SnMoGe2 (space group #26), keeping the SnPbGe2 lattice by DFT-PBEsol -> mean density of states in a window of roughly ±0.2 eV centred on EF 0.746 states/eV per atom, spin polarization near EF 7.35 %, largest single-site spin moment (m_max) 0.691 Bohr magnetons
AcLaTl2Se2S2 (space group #10) by DFT-r2SCAN (remark: without LO-TO splitting) -> top zone-centre optical mode 225 cm-1
ZrMoS4 (space group Pm), +3% biaxial strain in the (001) plane by r²SCAN+D3(BJ) -> mean density of states in a window of roughly ±0.2 eV centred on EF 0.620 states/eV per atom, strain energy 23.36 meV atom⁻¹, mean in-plane normal stress in the tension-positive convention 6.012 GPa
ZnSnSb2 (space group I-42d), -0.75% biaxial strain in the (110) plane by DFT-r2SCAN -> V/N 31 Å^3/atom
MgLi2SiTe4 (space group #121), +2% [100] uniaxial strain, lateral dimensions fixed by DFT-r2SCAN -> frequency of the lowest Γ-point optical mode (negative values denote imaginary frequencies) 52.52 cm-1, average high-frequency dielectric constant 5.585, zero-frequency electronic refractive index (directional average) 2.363
SrMoF6 (space group #148) by DFT-HSE06 -> largest single-site spin moment (m_max) 1.288 Bohr magnetons
Sc2Ru4BCSi2 (space group #38), keeping the Sc2Co4BCSi2 lattice by DFT-r2SCAN (remark: without LO-TO splitting) -> top zone-centre optical mode 779 cm-1
La6GaFeO2 (space group Fm-3m) by LDA+U (remark: not the ground state) -> net magnetization 0.4 Bohr magnetons per atom
LiCuAl2Se4 (space group #82) by DD-RSH-CAM -> theoretical direct band gap 3.693 eV
Au2Pd3In (space group P-6m2) by SevenNet-l3i5 (machine-learned potential) -> incompressibility 122 GPa
KNaTa2O6 (space group #225) by MACE-MPA-0 (machine-learned potential) -> frequency of the lowest Γ-point optical mode (negative values denote imaginary frequencies) -32.81 cm-1
Hf6ZrTiRh4 (space group I4mm) by optB88-vdW -> E_form -0.6 eV/atom
MgAl2Te4 (space group #166) by DFT (LDA) -> orientationally averaged effective hole mass (harmonic average) 1.226 m_e
Mg2Zn5Se7 (space group #160), keeping the Mg2Zn5S7 lattice by DFT-r2SCAN -> ⟨dNN⟩ 2.357 Å, average distance from the Se site to its 4 nearest neighbors 2.368 Å
ZrTi2N3 (space group #123) by DFT-PBEsol -> elastic constant C33 593.4 GPa, elastic constant C44 145.7 GPa, Poisson's ratio from the Hill-averaged bulk and shear moduli 0.232, longitudinal acoustic velocity (polycrystalline average) 9.163 km/s, polycrystalline transverse sound velocity 5.412 km/s, Debye temperature (elastic) 821.4 K
cubic YOF (space group #216) by DFT-r2SCAN -> crystallographic density Dx 5.277 g/cm^3, ⟨dNN⟩ 2.331 Å, a-axis length 5.383 Å, average distance from the Y site to its 8 nearest neighbors 2.331 Å; vs measured: YOF (rhombohedral, R-3m): density = 5.23 g/cm³ (powder, X-ray density, X-ray diffraction)
Ba5Se4Te (space group #71) by TASK -> theoretical direct band gap 3.289 eV
monoclinic Ga2S3, pressure: 4 GPa by DFT-r2SCAN -> εs 9; vs measured: Ga2S3 (γ, F-43m) at ambient pressure: static permittivity = 7.5 (298 K, infrared reflectivity)
ZrGaAl2 (space group #139) by DFT-PBEsol (remark: without LO-TO splitting) -> top zone-centre optical mode 305 cm-1
Ga2O3 (space group #58), keeping the Al2O3 lattice by DFT-r2SCAN -> theoretical band-gap energy 2.1 eV; vs measured: unstrained Ga2O3 (C2/m): band gap = 4.9 eV (direct)
RbF2 (space group #139) by vdW-DF3-opt2 (remark: doubtful: the average over energy may be far from the value at the Fermi level itself, and can even change the other way) -> mean density of states in a window of roughly ±0.4 eV centred on EF 0.863 states/eV per atom
Al2Se2Te (space group I41md), -1.5% uniaxial strain along [100] by PET-OMAD-S (machine-learned potential) -> strain energy 1.167 meV atom⁻¹, uniaxial normal stress (compression negative) -0.880 GPa
Mg2Y6Ga3Si (space group #107), (001) in-plane biaxial strain of -1.6% by DFT-PBEsol -> frequency of the lowest Γ-point optical mode (negative values denote imaginary frequencies) 79.14 cm-1
AlIn5SbAs5 (space group P1) by DFT-HSE06 -> orientationally averaged effective hole mass (harmonic average) 0.114 m_e, maximum zone-centre vibrational frequency of the computational cell 317.4 cm-1, ΔH_mix relative to In6SbAs5 (Cm) and Al6SbAs5 (Cm) 6.560 meV atom⁻¹